Within hybrid DFT (HSE06), H interstitial near the amorphous La2O3/amorphous HfO2 interface (in amorphous La2O3, 5.3 Å away from interface 2, relaxed coordination 1 × La + 1 × O in charge state +1 and 3 × La in charge state -1) (remark: one site in one model) is found to have a net spin magnetic moment in charge state -1 of 0.00 μB, a shortest bond length of the H atom, to La, charge state -1 of 2.413 Å and a net atomic charge on the H atom from IAO population analysis, charge state -1 of -0.30 e.
Within ωB97M-V/SMD//B3LYP-D4, Si-H bond oxidation by HO2⁻ in water (Si cluster model Si(SiH3)3-H) (1 extra explicit H2O, etchant concentration 1 mol/L, multi-step oxidative route) (remark: this method missed its lab check; probably too high, as this functional overestimates saddles with a long O-O bond; with so few waters the barrier may be far off) is found to have a ΔE‡_elec(gas) contribution to ΔG‡ (25 °C) of -86.4 kJ/mol, a continuum solvation contribution to ΔG‡ at 25 °C of 127.4 kJ/mol, a ZPE correction to the activation free energy at 25 °C of -1.6 kJ/mol, a ΔH‡_thermal (25 °C, excl. ZPE) of 1.8 kJ/mol and a contribution of the entropy of activation to ΔG‡ at 25 °C (−TΔS‡) of 44.6 kJ/mol.
an isolated Ti adatom on W(110) under 3% biaxial compressive strain was studied in transition-state theory on PBEsol with r2SCAN+rVV10's prefactor (remark: not checked against measurements), where its per-path rate constant for hopping in the lowest-barrier direction at 25 °C equals 70000 s⁻¹, its per-path rate constant for hopping in the lowest-barrier direction at 100 °C equals 2.4e+06 s⁻¹, its per-path rate constant for hopping in the lowest-barrier direction at 250 °C equals 1.4e+08 s⁻¹ and its per-path rate constant for hopping in the lowest-barrier direction at 400 °C equals 1.3e+09 s⁻¹.
Within DD-PBE0 on HSE06 geometries, Bi(Si)–S(Si) in Si (charge 0, spin 1/2, about Cs symmetry, nucleus: S with 3 Si at 2.30 to 2.33 Å, part of the defect, 2.33 Å from the atom with the most spin) (remark: probably depends on the cell's size; the isotropic part lacks core polarization) is found to have an isotropic ³³S hyperfine constant of 136 MHz and a ³³S axial hyperfine coupling constant b (where A∥ = a + 2b) of 2.76 MHz.
A C atom (in C2H6In; bonded to 3 H and In; one of 2 alike) of the adsorbed product of the step InMe3 → InMe2* + Me* on Mo(110)-(2×1)-O (θ = 1/2, 3-fold hollow sites) (areal coverage of 0.89 per square nanometer) was studied in r2SCAN on r2SCAN+rVV10 geometries (remark: the product may have lower forms), where its ground-state Bader charge of C equals -0.40 e, its Bader charge of C with the core hole (hole charge included) equals -1.23 e and its Bader electron gain ΔN of the adsorbate in response to core ionization (overestimates the transferred charge) equals 0.35.
Within r2SCAN+rVV10, a free-standing (001) film of 6 cation layers cut from tetragonal (P42/nmc) HfO2 (indexed on a 3.6 × 3.6 × 5.2 Å cell, with 2 H2O taken up on each face per 25 Å² cell) (remark: not checked against measurements; the film left that phase as it relaxed, and what it became depends on the search) is found to have a (d_1,2 − d_bulk)/d_bulk for cation planes numbered from the surface (mean over both sides of the slab) of 3.5 %, a (d_2,3 − d_bulk)/d_bulk for cation planes numbered from the surface (mean over both sides of the slab) of 2.9 % and a (d_3,4 − d_bulk)/d_bulk for cation planes numbered from the surface (mean over both sides of the slab) of 2.9 %.
The etch step (*NH)SiF(CH3)2 + HF(g) + NH3(g) → *NH2 + NH3(g) + SiF2(CH3)2(g) (HF breaking the last Si-N back bond, with NH3 as the proton's relay) on α-cristobalite SiO2(101) at a single-silanol coverage of 4.9 groups/nm² (A_cell = 1.63 nm²) was studied in HSE06-D3(BJ)//r2SCAN+rVV10 with a CCSD(T) cluster correction (remark: r2SCAN+rVV10 missed its lab check on barriers; a higher saddle may lie on the way), where its saddle-point energy relative to the separated-reactant asymptote equals -0.75 eV and its backward activation energy Ea,b (adsorbed products as reference) equals 0.45 eV.
Within DFT (r2SCAN), an O atom (bonded to 2 In and 2 Ga; 2.51 Å from the defect) at an O vacancy holding two H (charge 0; as two H on metals; the missing O was bonded to 1 In and 2 Ga; nearest metals Ga at 1.9 Å, Ga at 2.0 Å, In at 2.5 Å, In at 3.1 Å and In at 3.3 Å) in amorphous In-Ga mixed oxide with a molar In-to-Ga ratio of 2:1 (remark: not checked against measurements; a learned potential made the glass; with the core hole its sign may differ) is found to have an initial-state ΔBE(O 1s) vs. the O mean in the defect-free film of 0.54 eV and an O 1s binding energy shift in the initial-state approximation, relative to the same atom without the defect of 0.10 eV.
the gas-phase ion-pair formation e⁻ + MoCl5(thf) → MoCl5⁻ + THF⁺ + e⁻ (thf: tetrahydrofuran) was studied in r2SCAN-D4//ωB97X-D3(BJ) (remark: not checked against measurements), where its thermochemical threshold Eth(0 K) equals 5.90 eV.
Within HSE06 on r2SCAN geometries, an O atom (bonded to 4 In and 1 Zn; 3.34 Å from the defect) at an O vacancy holding two H (charge +2; as one H on metal and a hydroxyl; the missing O was bonded to 2 In and 1 Zn; nearest metals Zn at 1.8 Å, In at 2.2 Å, In at 2.5 Å, In at 3.4 Å and In at 3.4 Å) in amorphous In-Zn oxide (In:Zn = 5:1) (remark: such values missed their lab check; a learned potential made the glass) is found to have a C_Q(¹⁷O) of -1.75 MHz.
Within transition-state theory on rev-vdW-DF2//r2SCAN+rVV10, the ligand transfer F* + B(OCH3)3 → OCH3* + BF(OCH3)2, which hands OCH3 to a top La atom (originally bonded to 9 F) on (0001) facet of LaF3 (1.33 nm² slab cell) (remark: r2SCAN+rVV10 missed its lab check on barriers; a higher saddle may lie on the way; a lower path may exist; the products lie above the transition state; the saddle covers only a later part of the step) is found to have a common logarithm of the reaction frequency per free site in s⁻¹ at 150 °C, gas supplied at 1 Torr of -3.7, a common logarithm of the reaction frequency per free site in s⁻¹ at 250 °C, gas supplied at 1 Torr of -3.2, a common logarithm of the reaction frequency per free site in s⁻¹ at 350 °C, gas supplied at 1 Torr of -2.8, a log10 of the rate coefficient in s⁻¹ for crossing the activation barrier from the adsorbed state, 150 °C of -0.4, a log10 of the rate coefficient in s⁻¹ for crossing the activation barrier from the adsorbed state, 250 °C of 2.1 and a log10 of the rate coefficient in s⁻¹ for crossing the activation barrier from the adsorbed state, 350 °C of 3.9.
Within PBEsol on r2SCAN+rVV10 geometries, a freestanding (010)-oriented nonpolar Pbcn ZrO2 thin film with a thickness of 6 cation layers (hkl in the 5.0 × 5.6 × 5.2 Å cell setting, 1 H2O/26 Å² adsorbed on each face) (remark: the same calculation in r2SCAN+rVV10 missed its lab check; the Pbcn crystal isn't quite a minimum; it may have no barrier to the lower form; only metastable) is found to have a γ_surf (mean of both faces, relative to the crystal and free H2O at 0 K) of 0.5 J/m².
A Ga atom (bonded to 3 N at 1.89 to 1.90 Å; 2.1 Å from the defect's centre; 0.9 Å into the GaN from the interface at the Ga face (0001) of GaN) at an N vacancy with added H (charge +2; 1.4 Å into the GaN from the interface at the Ga face (0001) of GaN) in a stack of pseudomorphic Al0.25Ga0.75N on GaN(0001) was studied in HSE06 ΔSCF (remark: atoms' shifts narrowly missed their lab check; one small model of the interface; the alloy is an ordered stand-in; the passivant doesn't stay bonded at the defect), where its Ga 2p XPS chemical shift relative to the average binding energy inside defect-free GaN equals 1.49 eV.
Within harmonic transition-state theory on r2SCAN+rVV10//rev-vdW-DF2, the SiHCl3* → SiHCl2* + Cl* elementary reaction on Si-terminated IrSi ((011) facet, axes b < a < c) with an Ir precoverage of 19.1 per nm² (slab cell with a surface area of 1.57 nm²) (remark: the same calculation in rev-vdW-DF2 missed its lab check on clean surfaces' barriers; the surface itself rearranges; it may split as it lands; the saddle is mainly another motion than the bond's breaking) is found to have a 200 °C forward rate constant, log10(k/s⁻¹) of 10.5, a 300 °C forward rate constant, log10(k/s⁻¹) of 10.8 and a 400 °C forward rate constant, log10(k/s⁻¹) of 11.0.
Within r2SCAN with semicore states, the 7 In atoms in amorphous 1:3:6 indium-gallium-zinc oxide (pristine, quenched model 6) (remark: such values missed their lab check, which had only other elements; a learned potential made the glass) is found to have an absolute indium-115 quadrupolar coupling C_Q averaged over all indium atoms of 191 MHz, an average absolute nuclear quadrupole coupling constant (C_Q) of ¹¹⁵In for the 4 sites with 5-fold oxygen coordination of 213 MHz and an average absolute nuclear quadrupole coupling constant (C_Q) of ¹¹⁵In for the 3 sites with 6-fold oxygen coordination of 161 MHz.
an intermediate of the gas-phase insertion HfI4 + GeH2 → Hf(GeH2I)I3 (singlet, with both the old and the new bonds, off the path) was studied in r2SCAN-D4//ωB97X-D3(BJ) (remark: not checked against measurements), where its enthalpy minus the summed enthalpies of the isolated reactants, all at 298 K equals -140.9 kJ/mol.
CHCHCHCHC adsorbed on Al/Cu-terminated θ-CuAl2(101) was studied in r2SCAN+rVV10//rev-vdW-DF2 (remark: the same calculation in rev-vdW-DF2 missed its lab check), where its formation energy referenced to gas-phase CH4 and H2 equals 7.06 eV.
The reaction GeH4(g) → GeH3* + H* (dissociative adsorption; GeH3 goes to the Ga atom and H to the N atom) at two bonded surface atoms (bare Ga and bare N) on clean GaN(11-20) (1.14 nm² cell) was studied in transition-state theory on rev-vdW-DF2//r2SCAN+rVV10 (remark: r2SCAN+rVV10 missed its lab check on barriers; this method's largest rise lies between other states), where its log10(kf/s⁻¹) at 700 °C starting from the adsorbed pre-reaction complex equals 9.6, its log10(kf/s⁻¹) at 900 °C starting from the adsorbed pre-reaction complex equals 10.1 and its log10(kf/s⁻¹) at 1100 °C starting from the adsorbed pre-reaction complex equals 10.5.
the reaction CHCHCHCHC* → CHCHCHC* + CH* on Pt(111) was studied in rev-vdW-DF2 (remark: not checked against measurements), where its ΔrE for separately adsorbed species equals 0.06 eV.
Within rev-vdW-DF2, (CH3)2NNH2* → CH3N(CH2)NH2* + H* on Rh(111) precovered with 6.0 Cl/nm² (slab cell with a surface area of 1.01 nm²) is found to have a d(C–H) at the transition state for the bond being cleaved of 1.48 Å, a ν‡ (magnitude of the imaginary frequency, fixed slab) of 807 cm^-1, a Bader charge on the adsorbate in the transition state (net) of 0.35 e and a zero-point energy contribution to the forward activation barrier of -0.15 eV.
the reaction Ta(CH3C(CH2)(CH3)N)(N(CH3)2)3* → Ta(N(CH3)2)3* + CH3C(CH2)(CH3)N* on N-terminated ε-TaN(10-11) was studied in rev-vdW-DF2, where its d(Ta–N) at the transition state for the bond being cleaved equals 2.69 Å, its ν‡ (magnitude of the imaginary frequency, fixed slab) equals 105 cm^-1, its Bader charge on the adsorbate in the transition state (net) equals -0.70 e and its zero-point energy contribution to the forward activation barrier equals -0.06 eV.
Within DFT (r2SCAN), an O atom (bonded to 2 In, 1 Ga and 1 Zn; 3.19 Å from the defect) at an O vacancy (charge +2; the missing O was bonded to 2 In and 2 Zn; nearest metals In at 1.8 Å, Zn at 2.0 Å, Zn at 2.3 Å, In at 3.0 Å and Ga at 3.3 Å) in amorphous 2:3:1 indium-gallium-zinc oxide (remark: such values missed their lab check; a learned potential made the glass) is found to have a C_Q(¹⁷O) of 3.32 MHz and a quadrupolar asymmetry of 0.75.
Within ωB97M-V/SMD//B3LYP-D4, the wet-etch step in which aqueous H3O⁺ breaks the Si-Cl bond of Si(SiH3)3-Cl (a model cluster for silicon previously etched with a halogen) by acid hydrolysis (no added explicit water, 1 mol L⁻¹ etchant, direct reaction path bypassing any adduct) (remark: this method missed its lab check; the change with temperature is unreliable; with so few waters the barrier may be far off) is found to have a Δ‡G at 80 °C (greatest increase from the reactants or any preceding local minimum) of 196.5 kJ/mol, a log10(k_Eyring/s⁻¹) per bond at 80 °C with 1 mol/L etchant of -16.2, a Δ‡G at 160 °C (greatest increase from the reactants or any preceding local minimum) of 205.8 kJ/mol and a log10(k_Eyring/s⁻¹) per bond at 160 °C with 1 mol/L etchant of -11.9.
Within r2SCAN ΔSCF on r2SCAN+rVV10 geometries, a C atom (bonded to 2 H, N and C; one of 6 alike) of intact adsorbed Ta(NtBu)(NEt2)3 on β-Si3N4 (0001) surface without adsorbates (areal coverage of 0.67 per square nanometer) (remark: its lab check passed, but had no case like this; the surface is metastable, as it has a lower form) is found to have a C 1s core ionization energy (relative to the vacuum level of the surface with no adsorbate, calibrated using one experimental peak) of 291.67 eV.